DFT results

We ran r2SCAN+rVV10 on Ca2SbS (R-3m, no. 166) and found that its λ_dip (reflectance) is 480 nm and its reflectance at the dip is 14 %.

When Ra3Rh2H12 (P-3m1, no. 164) is calculated with DFT (r2SCAN), the E_hull is 0.0 meV/atom, the cohesive energy (E_coh) is 3.10 eV per atom, the D_calc is 5.99 g cm⁻³ and the ΔHf (incl. SOC) is -0.556 eV per atom.

When TaMo3Se2S6 (Pmm2, no. 25) is calculated with r2SCAN+rVV10, the real relative permittivity (n² − k²) at 633 nm is 15 and the absorptive part ε2 of the complex permittivity for 633 nm light is 3.7.

We ran DFT (r2SCAN) on La2HgO2S2 (P42/nmc, no. 137) and found that its formation enthalpy is -2.52 eV per atom.

We ran DFT (r2SCAN) on MoPt2 (Cmcm, no. 63) and found that its absorption cross section per unit volume of a small sphere in water from 400 to 700 nm is 7.9 μm²/μm³ and its absorption cross section per unit volume of a small sphere in water from 700 to 1350 nm is 3.3 μm²/μm³.

We ran r2SCAN+U on Li4Fe2Cr3Ti3O16 (P1, no. 1) and found that its V/N is 10.0 Å³ per atom.

When Na3InV2O8 (C2/m, no. 12) is calculated with DFT (r2SCAN), the effective hole mass parallel to b is 1.7 m_0, the effective hole mass 9° away from the [101] direction is 2.1 m_0 and the effective hole mass 5° away from the [10−1] direction is 16 m_0.

When Sr2Cu3Ga5 (Ibam) is calculated with DFT (r2SCAN), the imaginary part of the interband dielectric function at 3 eV is 6.5 and the imaginary part of the interband dielectric function at 5 eV is 5.9.

When LaY3Sb4 (Cmmm, no. 65) is calculated with r2SCAN+rVV10, the average Bader volume per La atom is 23.3 Å3, the average Bader volume per Y atom is 17.2 Å3 and the average Bader volume per Sb atom is 43.0 Å3.

When Zr6GaSn2 (P-62m, no. 189) is calculated with DFT (r2SCAN), the absorption cross section per unit volume of a small sphere in water from 400 to 700 nm is 15 μm²/μm³ and the absorption cross section per unit volume of a small sphere in water from 700 to 1350 nm is 3.9 μm²/μm³.

We ran r2SCAN+rVV10 on LiPdCl4 (P-1, no. 2) and found that its G-modulus is 12.4 GPa, its Young modulus is 31.5 GPa, its transverse contraction ratio is 0.27, its D_calc is 3.38 g cm⁻³, its bulk modulus is 21.0 GPa and its universal elastic anisotropy (AU) is 1.7.

We ran r2SCAN+rVV10 on NaSbBr4 (C2) and found that its Sb–Br nearest-neighbor distance is 2.67 Å and its Na–Br nearest-neighbor distance is 2.92 Å.

We ran DFT (r2SCAN) on MoMnNi2 (I4/mmm, no. 139) and found that its Mo–Mn nearest-neighbor distance is 2.56 Å and its shortest Ni–Ni distance is 2.56 Å.

We ran DFT (r2SCAN) on MnPtPaO6 (C2/c, no. 15) and found that its absolute local spin moment on Mn including SOC is 3.31 μB.

When WPd12Al3 (P4/mmm, no. 123) is calculated with DFT (r2SCAN), the absorption cross section per unit volume of a small sphere in water from 400 to 700 nm is 11 μm²/μm³ and the absorption cross section per unit volume of a small sphere in water from 700 to 1350 nm is 3.1 μm²/μm³.

We ran DFT (r2SCAN) on HfFe6P4 (P-6m2, no. 187) (remark: metallic, and in good metals electrons carry most of the heat) and found that its Pugh's ratio B/G is 1.36, its longitudinal sound velocity is 6.20 km s⁻¹, its transverse speed of sound is 3.78 km s⁻¹, its average speed of sound is 4.17 km s⁻¹, its TD is 546 K and its minimum lattice thermal conductivity is 1.5 W/mK.